{"compound": "monoclinic Tl3AsSe2S", "space_group": "Cm, monoclinic", "method": "LDA", "remark": "doubtful: the gap is so narrow that the bands may be inverted", "hole effective mass mh* harmonically averaged over directions [m₀]": 0.248}
{"compound": "orthorhombic Sr2HfS4", "space_group": "Pbam, orthorhombic", "method": "r2SCAN", "hole effective mass mh* harmonically averaged over directions [m₀]": 0.642}
{"compound": "monoclinic Ca2Hf3O8", "space_group": "C2/m, monoclinic", "method": "PBEsol", "remark": "doubtful: two programs disagree under PBEsol", "hole effective mass mh* harmonically averaged over directions [m₀]": 1.940}
{"compound": "monoclinic Sb4S2SeTe3", "space_group": "Cm, monoclinic", "system": "two-dimensional crystal, thickness 1 layer", "method": "LDA", "hole effective mass mh* harmonically averaged over directions [m₀]": 0.655}
{"compound": "monoclinic Na2Li2HfO4", "space_group": "C2/m, monoclinic", "method": "PBEsol", "remark": "doubtful", "hole effective mass mh* harmonically averaged over directions [m₀]": 1.345}
{"compound": "trigonal barium metatantalate", "space_group": "P-31m, trigonal", "method": "AM05", "hole effective mass mh* harmonically averaged over directions [m₀]": 1.078}
{"compound": "WMoS3Te", "space_group": "Cm", "method": "r2SCAN+D3(BJ)", "hole effective mass mh* harmonically averaged over directions [m₀]": 0.960}
{"compound": "monoclinic BiSbSi2O7", "space_group": "C2, monoclinic", "method": "BEEF-vdW", "hole effective mass mh* harmonically averaged over directions [m₀]": 1.022}
{"compound": "CuAgB2C8N8", "space_group": "F-43m", "method": "WC", "remark": "doubtful", "hole effective mass mh* harmonically averaged over directions [m₀]": 6.968}
{"compound": "AgGaS2", "space_group": "Pna21", "method": "PBEsol", "hole effective mass mh* harmonically averaged over directions [m₀]": 0.382}
{"compound": "triclinic Zn4C4PN7", "space_group": "P1, triclinic", "method": "PBEsol", "remark": "doubtful", "hole effective mass mh* harmonically averaged over directions [m₀]": 1.433}
{"compound": "Cs3K3H4F2", "space_group": "C2", "method": "PBEsol", "remark": "doubtful", "hole effective mass mh* harmonically averaged over directions [m₀]": 1.262}